First-principles data

SiCl adsorbed on Ni-terminated δ-Ni2Si(100) (axes b < a < c) precovered with 15.3 Si per nm², 1.05 nm² cell by rev-vdW-DF2 (remark: the surface itself rearranges) → nearest-neighbour distance from adsorbate Si to surface Si 2.33 Å, intramolecular Si–Cl bond length of the adsorbed species 2.08 Å
SiF adsorbed on Si-terminated ZrSi2(021) (axes c < a < b) by rev-vdW-DF2 → nearest-neighbour distance from adsorbate Si to surface Si 2.41 Å, shortest Si-Zr distance (adsorbate Si, surface Zr) 2.94 Å, intramolecular F–Si bond length of the adsorbed species 1.62 Å